According to DD-RSH-CAM, a neutral Mg vacancy in MgY2ZrO6 in P21/c (40-atom cell) has a computed largest energy gap near the Fermi level of 4.440 eV, a computed occupied-unoccupied gap of 1.400 eV, a total magnetization of the cell of 2 Bohr magnetons and a highest spin magnetic moment among all atomic sites of 0.505 Bohr magnetons.